First-principles data

Compound	Case	Functional	Remark	Result
α-quartz SiO2(10-10) with 7.6 vicinal silanols per nm²	etch step (*O)SiF3 + HF(g) → *OH + SiF4(g) (HF breaking the last Si-O back bond; once the site has reacted with 2 HF), 1.31 nm² cell	transition-state theory on HSE06-D3(BJ)//r2SCAN+rVV10 with a CCSD(T) cluster correction	r2SCAN+rVV10 missed its lab check on barriers	log10 of the reaction rate per free site in s⁻¹ from the gas phase at 1 Torr and 25 °C -13.2; log10 of the reaction rate per free site in s⁻¹ from the gas phase at 1 Torr and 250 °C -6.7; log10 of the reaction rate per free site in s⁻¹ from the gas phase at 1 Torr and 600 °C -3.2; log10 of the rate constant in s⁻¹ for reaction from the adsorbed state at 25 °C -11.5; log10 of the rate constant in s⁻¹ for reaction from the adsorbed state at 250 °C -1.3; log10 of the rate constant in s⁻¹ for reaction from the adsorbed state at 600 °C 4.1
Si$_{0.5}$Ge$_{0.5}$(100)-(2×1):Cl (one Cl per dimer atom)	etch step (*Ge)2GeCl2 + HCl(g) → (*Ge)GeCl3 + *GeH (HCl breaking the Ge-Ge back bond; once the site has reacted with 1 HCl), at the Ge that starts bonded to Cl at 2.17, Cl at 2.18, Ge at 2.45 and Ge at 2.46 Å, whose 2.46 Å bond breaks, 1.22 nm² cell	transition-state theory on r2SCAN+rVV10	this method missed its lab check on barriers; includes the strain of a crowded layer; one random arrangement of the alloy	log10 of the reaction rate per free site in s⁻¹ from the gas phase at 1 Torr and 25 °C -20.7; log10 of the reaction rate per free site in s⁻¹ from the gas phase at 1 Torr and 250 °C -10.7; log10 of the reaction rate per free site in s⁻¹ from the gas phase at 1 Torr and 600 °C -5.2; log10 of the rate constant in s⁻¹ for reaction from the adsorbed state at 25 °C -15.1; log10 of the rate constant in s⁻¹ for reaction from the adsorbed state at 250 °C -3.9
hydrogen-passivated Ge(100)-2×1 surface with one hydrogen atom on each dimer atom	etch step (*Ge)2(*GeH)Ge(OCH3) + HCl(g) → (*Ge)2GeCl(OCH3) + *GeH2 (HCl breaking the Ge-Ge dimer bond), 1.28 nm² cell	transition-state theory on HSE06-D3(BJ)//r2SCAN+rVV10	r2SCAN+rVV10 missed its lab check on barriers	log10 of the reaction rate per free site in s⁻¹ from the gas phase at 1 Torr and 25 °C -15.3; log10 of the reaction rate per free site in s⁻¹ from the gas phase at 1 Torr and 250 °C -7.4; log10 of the reaction rate per free site in s⁻¹ from the gas phase at 1 Torr and 600 °C -3.0
dimer-reconstructed Si(100)-(2×1) surface with each dimer atom capped by one Cl	etch step (*O)2(*SiCl)SiCl + Cl(g) → (*O)2SiCl2 + *SiCl• (Cl• breaking the Si-Si dimer bond; O inserted in two of its back bonds), 1.18 nm² cell	transition-state theory on HSE06-D3(BJ)//r2SCAN+rVV10 with a ωB97M-V cluster correction	r2SCAN+rVV10 missed its lab check on barriers; a lower path may exist; its electronic state is in doubt; semilocal DFT tends to lower or remove radicals' barriers; without the halogen atom's spin-orbit coupling	log10 of the reaction rate per free site (s⁻¹) from the gas at 1 Torr and 25 °C -3.1; log10 of the reaction rate per free site (s⁻¹) from the gas at 1 Torr and 250 °C 0.1; log10 of the reaction rate per free site (s⁻¹) from the gas at 1 Torr and 600 °C 1.9
β-Si3N4(0001) with 6.0 NH2 and 6.0 NH per nm²	etch step (*N)2(*NH)Si(OCH3) + HCl(g) → (*N)2(*NH)SiCl + CH3OH(g) (HCl replacing OCH3), 1.50 nm² cell	transition-state theory on HSE06-D3(BJ)//r2SCAN+rVV10	r2SCAN+rVV10 missed its lab check on barriers; a higher saddle may lie on the way; the saddle may be that of another motion	log10 of the reaction rate per free site in s⁻¹ from the gas phase at 1 Torr and 250 °C -10.1; log10 of the reaction rate per free site in s⁻¹ from the gas phase at 1 Torr and 600 °C -4.6
(0001) LaF$_{3}$	ligand transfer F* + AlCl(CH3)2 → CH3* + AlFCl(CH3), which hands CH3 to a top La atom (originally bonded to 9 F; already with 1 CH3 in place of as many F), 1.33 nm² cell	transition-state theory on rev-vdW-DF2//r2SCAN+rVV10	r2SCAN+rVV10 missed its lab check on barriers; a higher saddle may lie on the way; a lower path may exist; the products lie above the transition state	log10 of the reaction rate per free site (s⁻¹) from the gas at 1 Torr and 350 °C -5.7; log10 of the rate constant (s⁻¹) from the adsorbed state at 150 °C -11.9; log10 of the rate constant (s⁻¹) from the adsorbed state at 250 °C -7.2; log10 of the rate constant (s⁻¹) from the adsorbed state at 350 °C -4.0
bare GaAs(110) surface	reaction H2O(g) → OH* + H* (dissociative adsorption; OH goes to the Ga atom and H to the As atom) at two top atoms that face each other across a trough (bare Ga and bare As), 1.35 nm² cell	transition-state theory on r2SCAN+rVV10	this method missed its lab check on barriers	log10 of the reaction rate per free site in s⁻¹ from the gas at 1 Torr and 400 °C 2.9; log10 of the reaction rate per free site in s⁻¹ from the gas at 1 Torr and 550 °C 2.9; log10 of the reaction rate per free site in s⁻¹ from the gas at 1 Torr and 700 °C 2.8; log10 of the rate constant in s⁻¹ from the adsorbed state at 400 °C 6.8; log10 of the rate constant in s⁻¹ from the adsorbed state at 550 °C 7.9; log10 of the rate constant in s⁻¹ from the adsorbed state at 700 °C 8.7
a-HfO$_{2}$ (6.7 OH/nm²)	reaction O-AlMeCl* + H2O → O-AlCl(OH)* + CH4 (co-reactant's ligand exchange; following O-H* + AlMe2Cl → O-AlMeCl* + CH4; the grafted Al is bonded to one O and one OH of the surface), 1.19 nm² cell	transition-state theory on r2SCAN+rVV10	this method missed its lab check on barriers; one patch of a glass that a learned potential made; the barrier may be largely the molecule's release from another site	log10 of the reaction rate per free site (s⁻¹) from the gas phase at 1 Torr and 100 °C 0.5; log10 of the reaction rate per free site (s⁻¹) from the gas phase at 1 Torr and 200 °C 0.6; log10 of the reaction rate per free site (s⁻¹) from the gas phase at 1 Torr and 300 °C 0.8; log10 of the reaction rate per free site (s⁻¹) from the gas phase at 1 Torr and 400 °C 0.9; log10 of the rate constant (s⁻¹) for reaction from the adsorbed state at 100 °C 0.8; log10 of the rate constant (s⁻¹) for reaction from the adsorbed state at 200 °C 3.1
β-ZrF$_{4}$ (-111) surface	ligand transfer F* + SOCl2 → Cl* + SOFCl, which hands Cl to a top Zr atom (originally bonded to 6 F), 1.80 nm² cell	transition-state theory on HSE06-D3(BJ)//r2SCAN+rVV10	r2SCAN+rVV10 missed its lab check on barriers; the barrier may be largely the molecule's release from another site	log10 of the reaction rate per free site (s⁻¹) from the gas at 1 Torr and 150 °C -10.7; log10 of the reaction rate per free site (s⁻¹) from the gas at 1 Torr and 250 °C -8.7; log10 of the reaction rate per free site (s⁻¹) from the gas at 1 Torr and 350 °C -7.2; log10 of the rate constant (s⁻¹) from the adsorbed state at 150 °C -6.8; log10 of the rate constant (s⁻¹) from the adsorbed state at 250 °C -3.2; log10 of the rate constant (s⁻¹) from the adsorbed state at 350 °C -0.8
CoCl$_{2}$(10-14) slab with one more CoCl$_{2}$ unit	ligand transfer Cl* + HCOOH → HCOO* + HCl, which hands HCOO to the added Co atom (originally bonded to 4 Cl), 1.49 nm² cell	transition-state theory on r2SCAN+rVV10	this method missed its lab check on barriers; a lower path may exist; the products lie above the transition state; the saddle may be that of another motion	log10 of the reaction rate per free site (s⁻¹) from the gas at 1 Torr and 350 °C 3.6; log10 of the rate constant (s⁻¹) from the adsorbed state at 150 °C 0.9; log10 of the rate constant (s⁻¹) from the adsorbed state at 250 °C 3.4; log10 of the rate constant (s⁻¹) from the adsorbed state at 350 °C 5.1
otherwise H-covered Ge(001)-2×1	reaction H2O(g) → OH* + H* (dissociative adsorption; OH goes to the Sn atom and H to the Ge atom) at the two atoms of one dimer (bare Ge and bare Sn), 2.56 nm² cell	transition-state theory on rev-vdW-DF2//r2SCAN+rVV10	r2SCAN+rVV10 missed its lab check on barriers	log10 of the reaction rate per free site in s⁻¹ from the gas at 1 Torr and 300 °C -1.9; log10 of the reaction rate per free site in s⁻¹ from the gas at 1 Torr and 400 °C -1.3; log10 of the reaction rate per free site in s⁻¹ from the gas at 1 Torr and 500 °C -0.8; log10 of the rate constant in s⁻¹ from the adsorbed state at 300 °C 4.1; log10 of the rate constant in s⁻¹ from the adsorbed state at 400 °C 5.3; log10 of the rate constant in s⁻¹ from the adsorbed state at 500 °C 6.1
bare A face of InP(111) reconstructed with 2×2 periodicity	reaction Ga(CH3)3(g) → Ga(CH3)2* + CH3* (dissociative adsorption; Ga(CH3)2 goes to the P atom and CH3 to the In atom) at two bonded surface atoms (bare In and bare P), 1.80 nm² cell	transition-state theory on ωB97M-V//r2SCAN+rVV10	r2SCAN+rVV10 missed its lab check on barriers	log10 of the reaction rate per free site in s⁻¹ from the gas at 1 Torr and 400 °C 3.5; log10 of the reaction rate per free site in s⁻¹ from the gas at 1 Torr and 550 °C 2.8; log10 of the reaction rate per free site in s⁻¹ from the gas at 1 Torr and 700 °C 2.3; log10 of the rate constant in s⁻¹ from the adsorbed state at 400 °C 10.2; log10 of the rate constant in s⁻¹ from the adsorbed state at 550 °C 10.5; log10 of the rate constant in s⁻¹ from the adsorbed state at 700 °C 10.6